Simulation summary

| compound | space group | case | functional | remark | result | measured |
|---|---|---|---|---|---|---|
| cubic GaS8V4 | - | - | DFT (r2SCAN) | - | magnetic moment 0.38 μB/atom | saturation moment per atom 0.062 μB |
| BiSbScFeO6 | R3 | - | DFT (LDA) | - | calculated band gap 0.98 eV | - |
| MoW (001) | P2_1/m, monoclinic | 15.6 Å thick film | AM05 | - | density of states within about 0.2 eV of the Fermi level 0.633 states/eV per atom | - |
| m-Li2O3Zr | - | - | rigid-ion Morse (force field) | - | volume 10.1 Å³/atom | - |
| SSeZr | - | Vac(S)⁰ center (site 2 of 3) in a sheet, 24 atoms/cell | PW91 | doubtful: the moment doesn't fit the electron count, so bands are partly filled on this k-mesh | net spin moment of the cell 1.261 μB; largest spin moment on one atom 0.211 μB | - |
| TiSiC2 | P63mc | (10-10) surface, 14.0 Å film | DFT (PBEsol) | - | mean distance to the nearest neighbour 1.900 Å; distance between the film's outermost nuclei 13.21 Å; shortest distance between two atoms 1.784 Å | - |
| TaNbN2 | P-3m1 | (10-10) surface, 5.0 Å film | DFT (PBEsol) | - | work function 4.45 eV | - |
| BaCuCoAs2 | I-4m2 | (100) surface, 4.1 Å film | DFT (PBE) | - | surface energy 0.58 J/m2 | - |